With transition-state theory on HSE06-D3(BJ)//r²SCAN+rVV10, we obtain for the reaction Mo(CO)5* + H2 → Mo(CO)4(H2)* + CO on amorphous Si3N4 with 4.3 NH2 and 4.3 NH per nm², carrying the product of Mo(CO)6 → Mo(CO)5* + CO (1.16 nm² cell, gas at 10 Pa) (remark: not checked against measurements; its edge-sharing tetrahedra may be unusually reactive; one patch of a glass that a learned potential made; the ligand could probably leave far faster unaided; the slab has a lower form) a log10 of the rate constant of the reaction from the adsorbed state in s⁻¹ (250 °C) of 0.7.
Calculations on the reaction O-H* + RuCp2 → O-Ru(C5H5)* + CpH (RuCp2 = bis(cyclopentadienyl)ruthenium) at a full inhibitor layer of butylphosphonic acid (bound by BuPO3H2 + OH* → PC4H10O3* + H2O; 3.4 per nm²), less one molecule per cell, on amorphous SiO2 with 4.1 OH per nm² (1.45 nm² cell, gas at 10 Pa) with transition-state theory on ωB97M-V//r²SCAN+rVV10 (remark: not checked against measurements; an unconfirmed saddle; one patch of a glass that a learned potential made; the slab has a lower form; with estimated vibrations) yield a log10 of the rate constant of the reaction from the adsorbed state in s⁻¹ (250 °C) of -12.1.